DFT results

LAK with a full core hole on r²SCAN geometries gives an O atom (neighbours Ga at 1.80 Å (which has 4 O), Zn at 1.92 Å (4 O), Zn at 1.94 Å (2 O); 2.68 Å from the defect) at an O vacancy (charge 0; the missing O was bonded to 1 Ga and 2 Zn; nearest metals Zn at 1.4 Å, Zn at 1.6 Å, Ga at 1.6 Å, Zn at 3.5 Å and Ga at 3.6 Å) in InGaZnO4 in a low-density amorphous state at 5.24 g/cm³ (broadening width 1 eV, energies corrected to reproduce the experimental peak in ZnO) (remark: not checked against measurements; a learned potential made the glass) an absolute height of the 1st of 2 peaks in the oxygen K-edge absorption spectrum of 0.97 Mb and a X-ray absorption cross-section σ at the 2nd of 2 O K-edge peaks of 0.90 Mb.